DFT results

Crystal	System	Functional	Remark	Shortest intracluster Ru–Ru distance [angstrom]	Minimum distance to surface O atoms [angstrom]	Total Bader charge of the cluster [e]	Total Hirshfeld spin moment of the cluster [μ_B]	E_adh (vs. isolated cluster at its as-adsorbed geometry, positive if bound) [eV]
a 3-atom Ru cluster on bare monoclinic ZrO2(-111)	lowest heaped or upright form	r2SCAN+rVV10	its magnetic state differs between methods	2.34	2.12	0.23	5.8	4.64